[r2SCAN+rVV10] W(NtBu)2(NMe2)2 adsorbed on α-cristobalite SiO2(101) with 4.9 single silanols per nm², non-dissociative adsorption, θ = 0.61 nm⁻²: shortest O-H···N hydrogen bond length, from surface H to acceptor N = 1.70 Å, largest change in d(W–N) from the free to the adsorbed molecule = 0.044 Å, largest change in d(C–N) from the free to the adsorbed molecule = 0.017 Å